monoclinic Mg$_{4}$Pd$_{5}$Sn$_{6}$ (space group Cm), Pb-on-Mg substitution (site 3 of 4), substitution level 1/12
functional: r2SCAN+SOC
density of states within about 0.4 eV of the Fermi level: 0.375 states/eV per atom

monoclinic Na$_{7}$Ag$_{5}$Sb$_{4}$O$_{16}$ (space group P2)
functional: HSE06 hybrid DFT
mean distance from Ag to its 2 nearest neighbours: 2.198 Å
mean distance from Na to its 2 nearest neighbours: 2.395 Å